Within r2SCAN, interstitial Cr in BN in F-43m (neutral) (remark: rough, as an atom is too loosely held to be harmonic) is found to have a radial spring constant between chromium and the 5th to 6th closest nitrogen atoms of 15.6 eV/Å².